First-principles data

| formula | space group | case | theory | remark | result |
|---|---|---|---|---|---|
| ZrMn2GeO6 | R3 | - | MACE-MPA-0 (machine-learned potential) | without LO-TO splitting | highest Γ-point phonon frequency 682 cm-1 |
| moissanite-6H (SiC) | - | +1.2% biaxial strain in the (11-20) plane | DFT (PBEsol) | - | relative change in the (11-20) interplanar spacing -0.387 % |
| Ag2PbGeTe4 | Ama2 | - | r2SCAN meta-GGA | - | distance from Pb to its farthest first-shell neighbor 4.013 Å |
| GaMo2C MAX phase | P63/mmc | - | WC | - | D(E) averaged from about 0.2 eV below to about 0.2 eV above E_F 0.568 states/eV per atom |
| GaIn3TeSe3 | P3m1 | - | PBEsol+D3(BJ) | doubtful: the gap is so narrow that the bands may be inverted | harmonic mean of the directional hole effective masses 0.086 mₑ |
| InSc4N5 | C2/m | - | r2SCAN meta-GGA | - | m_e* 0.42 mₑ |
| Sr2SnTiO6 | I4/m | - | DFT (PBE) | - | E_form -2.7 eV per atom |
| HfZrS4 | P-3m1 | -1.6% biaxial strain in the (0001) plane | GW (G0W0 from PBE) | - | computed electronic band gap 1.4 eV |